Calculated properties

Formula; System; Theory; Remark; Result
amorphous TiO2 (OH density 4.1 nm⁻²) bearing the surface product of Mo(CO)6 → Mo(CO)5* + CO; reaction Mo(CO)5* + H2 → Mo(CO)4(H2)* + CO, at a gas pressure of 10 Pa, in a 1.46 nm² simulation cell; transition-state theory on HSE06-D3(BJ)//r²SCAN+rVV10; "not checked against measurements; one patch of a glass that a learned potential made; the ligand could probably leave far faster unaided"; "log10 of the site-normalised net rate (s⁻¹) at 150 °C, parallel reactions not considered -6.0; log10 of the site-normalised net rate (s⁻¹) at 250 °C, parallel reactions not considered -3.6; log10 of the site-normalised net rate (s⁻¹) at 350 °C, parallel reactions not considered -2.0; log10 of the site-normalised net rate (s⁻¹) at 450 °C, parallel reactions not considered -0.8"
amorphous Al2O3 with 7.2 OH/nm²; "reaction O-[C4H12NSi]* + MoCl5 → O-MoCl4* + [C4H12NSi]Cl at a full inhibitor layer of bis(dimethylamino)dimethylsilane (bound by SiMe2(NMe2)2 + H* → SiC4H12N* + C2H7N; 1.8 per nm²), at a gas pressure of 10 Pa, in a 1.11 nm² simulation cell"; transition-state theory on HSE06-D3(BJ)//r²SCAN+rVV10; "not checked against measurements; an unconfirmed saddle; one patch of a glass that a learned potential made; other bonds change too; the slab has a lower form; with estimated vibrations"; "log10 of the site-normalised net rate (s⁻¹) at 250 °C, parallel reactions not considered -5.6; log10 of the site-normalised net rate (s⁻¹) at 400 °C, parallel reactions not considered -4.9; log10 of the site-normalised net rate (s⁻¹) at 550 °C, parallel reactions not considered -4.4"